Within DFT-PBEsol, monoclinic ordered Sn1.5Ge0.5SiN4 (space group Pm) (-3.6% biaxial strain in the (001) plane) (remark: doubtful) is found to have a m_h* (harmonic average over directions) of 1.581 m0.